Computed values

Nb3ZrC4 (Pm-3m)
functional: r²SCAN
average volume per atom: 11.7 Å³/atom

ordered PbS0.2Se0.6Te0.2 (I4mm)
functional: GFN1-xTB (tight binding)
average volume per atom: 27.3 Å³/atom

V2Os (P-3m1)
functional: SevenNet-l3i5 (machine-learned potential)
average volume per atom: 13.8 Å³/atom

ordered Cs0.5Rb0.5H2N (Pm)
functional: r²SCAN
average volume per atom: 16.6 Å³/atom